Simulation summary

Crystal  Space group  System  Functional  Remark  Calculated band gap [eV]
Mo4Nb  I4/m  (100) facet, 7.1 Å thick  HISS  -  0.00
Cd3SeTe2  Cc  -  HSE06 hybrid DFT  -  1.40
Cs3Rb2CuSb2  R-3m  (10-10) surface, 9.0 Å film  HSE06 hybrid DFT  doubtful: the gap is so narrow that the bands may be crossed or inverted  0.10
MgIr2Zn6  -  (11-20) film, about 7 Å thick ({10-10} on the underlying hexagonal axes), with Ag for the outermost Zn  HSE06 hybrid DFT  -  0.00
W2SeTe3  Cm  sheet, 3 layers  HSEsol  -  1.06
AuCsSe2S  C2/c  (001) facet, 7.0 Å thick  r2SCAN+D3(BJ)+SOC  -  1.94
CaMnCl6  C2  sheet, 2 layers  HSE06 hybrid DFT  -  2.35
InTi3  Fm-3m  -  r2SCAN meta-GGA  -  0.00